Computed values

* one Hf atom on free-standing pristine monolayer 1H-MoS2, at the transition state for passing through: r2SCAN+rVV10 deformation energy, E_def, of the 2D sheet 9.29 eV
* one Zn atom on suspended single-layer 1H-WS₂ with a vacancy cluster of one W plus three nearest-neighbour S atoms, cut from the top face, transition state for permeation through the layer: r2SCAN+rVV10 deformation energy, E_def, of the 2D sheet 1.19 eV
* single krypton atom on a perfect, unsupported hexagonal SiO₂ double layer, at the penetration transition state: r2SCAN+rVV10 membrane deformation energy 0.35 eV, net spin magnetic moment μ_s 0.00 μB
* Rh (single atom) / free-standing pristine 1L 1H-MoSe₂, transition state for permeation through the layer: r2SCAN+rVV10 deformation energy, E_def, of the 2D sheet 5.40 eV
* Ga single atom on pristine 1T-phase HfS₂ monolayer, free-standing, transition state for permeation through the layer: r2SCAN+rVV10 deformation energy, E_def, of the 2D sheet 5.76 eV
* Mg (single atom) / free-standing pristine 1L 1H-MoSe₂, transition state for permeation through the layer: r2SCAN+rVV10 (remark: the saddle is unconfirmed) deformation energy, E_def, of the 2D sheet 5.68 eV
* single Al adatom on a free-standing pristine GaS monolayer, transition state for permeation through the layer: r2SCAN+rVV10 deformation energy, E_def, of the 2D sheet 3.06 eV
* Ti adatom on a free-standing 1H-NbS₂ monolayer containing a single top-layer S vacancy, transition state for permeation through the layer: rev-vdW-DF2 deformation energy, E_def, of the 2D sheet 4.31 eV
* one Cs atom on free-standing monolayer 1H-MoSe2 with one Se vacancy in the upper face, at the transition state for passing through: r2SCAN+rVV10 deformation energy, E_def, of the 2D sheet 6.92 eV
* one Pd atom on free-standing pristine monolayer 1T-PtSe2, at the transition state for passing through: r2SCAN+rVV10 deformation energy, E_def, of the 2D sheet 4.95 eV
* one Sc atom on a free-standing GaS monolayer missing one S atom from its upper face, transition state for permeation through the layer: r2SCAN+rVV10 deformation energy, E_def, of the 2D sheet 4.38 eV
* Ni single atom on pristine 1T-phase PtS₂ monolayer, free-standing, transition state for permeation through the layer: r2SCAN+rVV10 deformation energy, E_def, of the 2D sheet 4.72 eV